Computed values

| Crystal | Space group | Case | Method | Result |
|---|---|---|---|---|
| rhombohedral Rb2TeS | R3m, no. 160 | - | r2SCAN+rVV10 | total magnetic moment per atom 0.0 μ_B/atom |
| Ag6Si2O7 | C2/m | - | r²SCAN | theoretical E_g 0.5 eV |
| orthorhombic Y2UN3 | Immm, no. 71 | - | r²SCAN | total magnetic moment per atom 0.0 μ_B/atom |
| NaMoAs2 | P-6m2 | (11-20) surface | r2SCAN+rVV10 | surface formation energy 0.7 J/m² |